Calculated properties

AlCp adsorbed on Al/Co-terminated CoAl(110)
functional: optB88-vdW//rev-vdW-DF2
remark: the same calculation in rev-vdW-DF2 missed its lab check
formation energy (against AlCp(g)): -2.94 eV
formation energy, ΔE_form, using solid Al, CH4 gas and H2 gas as references: 3.64 eV

the reaction N2H4* → NH2NH* + H* on Ir(111) precovered with 7.8 NH per nm², 1.03 nm² cell
functional: optB88-vdW//rev-vdW-DF2
remark: not checked against measurements; the layer rearranges into a higher form than its reference, and a lower one may exist
reaction energy at infinite separation of the adsorbed species: 0.03 eV

amorphous oxide with a metal composition of In:Ga:Zn = 3:2:1, O vacancy (charge +1; the missing O was bonded to 2 In and 2 Ga; nearest metals In at 2.1 Å, Ga at 2.3 Å, In at 2.3 Å, Ga at 2.4 Å and In at 3.0 Å)
functional: HSE06 on r2SCAN geometries
remark: not checked against measurements; a learned potential made the glass; it may ionize in a larger cell; this form is never the stable one in HSE06
standard deviation of the complete electron paramagnetic resonance line shape from hyperfine coupling to indium, gallium and hydrogen nuclei: 398.1 mT
root-mean-square width of the entire electron spin resonance spectrum arising from indium, gallium and hydrogen hyperfine interactions (neglecting the nucleus that broadens it most): 50.8 mT
spin participation ratio (as a fraction of a cell of about 170 atoms): 0.055

reaction W((CH3)3CN)2(N(CH3)2)* → W((CH3)3CN)2* + N(CH3)2* on W(110)
functional: optB88-vdW//rev-vdW-DF2
remark: this method puts whole depositions too far uphill
reaction energy at infinite separation of the adsorbed species: -0.46 eV

substrate-free ZrO2 film with a thickness of 8 cation layers, cut parallel to the (011) plane of the polar Pca21 crystal, polar axis c, with 1 × (O added as a peroxide) on each face per 38 Å² cell, faces named by its polarization as cut
functional: r2SCAN+rVV10
remark: not checked against measurements; the film left that phase as it relaxed, and what it became depends on the search
⟨M–O⟩ bond length of 3-coordinated O at the negative polar (P⁻) termination: 2.12 angstrom
average net Bader charge of O with 3 cation neighbors at the P− surface: -1.30 e
mean bond length of peroxide O bound to 2 cations (at the polarization's negative face): 2.22 Å
mean Bader charge of peroxide O bound to 2 cations (at the polarization's negative face): -0.69 e

the gas-phase reaction Co(acac)(cod) → Co(acac) + cod, acac: acetylacetonato, cod: 1,5-cyclooctadiene
functional: a collision-limit estimate on ωB97M(2)//PBE0-D3(BJ)
remark: not checked against measurements; the functionals disagree widely; a ground state's spin is unsure
log10 of the upper limit to the high-pressure-limit rate constant (s⁻¹) at 200 °C: -6.4
log10 of the upper limit to the high-pressure-limit rate constant (s⁻¹) at 300 °C: -1.9
log10 of the upper limit to the high-pressure-limit rate constant (s⁻¹) at 400 °C: 1.3

aqueous cleavage of the Si-O bond of Si(OH)2-O in the ring Si(OH)2O(Si(OH)2O)3 (a cluster model of SiO2) by HF with H3O⁺, 3 additional explicit water molecules, 1 M preassociated etchant, associative pathway
functional: ωB97M-V/SMD//B3LYP-D4
remark: this method missed its lab check; in ωB97M-V/SMD it lies below a neighboring minimum, so is no barrier from that side
Gibbs energy ΔG of transition state 2 (transfer of hydrogen) relative to the infinitely separated reactants at 25 °C: 28.5 kJ/mol
ΔG(TS4) vs. separated reactants (Si–O cleavage, 25 °C): 28.8 kJ/mol

amorphous SiO2 with 4.1 OH per nm², reaction O-[C4H12NSi]* + Hf(NEtMe)4 → O-Hf(NEtMe)3* + [C4H12NSi]NEtMe (Hf(NEtMe)4 = tetrakis(ethylmethylamido)hafnium) at a full inhibitor layer of bis(dimethylamino)dimethylsilane (bound by SiMe2(NMe2)2 + H* → SiC4H12N* + C2H7N; 2.1 per nm²), less one molecule per cell,, 1.45 nm² cell, gas at 10 Pa
functional: transition-state theory on rev-vdW-DF2//r2SCAN+rVV10
remark: not checked against measurements; one patch of a glass that a learned potential made; the reference layer relaxed to a lower form; the slab has a lower form; with estimated vibrations
log10 of the net rate per site in s⁻¹ at 150 °C, ignoring competing reactions: -20.1
log10 of the net rate per site in s⁻¹ at 250 °C, ignoring competing reactions: -16.9
log10 of the net rate per site in s⁻¹ at 350 °C, ignoring competing reactions: -14.7